Simulation summary

vdW-DF2 gives orthorhombic TaNbO5 [#26] a heat of formation of -3.01 eV per atom.

PBEsol gives the (100) surface plane of tetragonal NbAs [#109] (6.9 Å thick film) a mean NN distance of 2.541 Å, a z_max − z_min of the slab's atomic positions of 5.566 Å and a shortest interatomic distance d_min of 2.465 Å.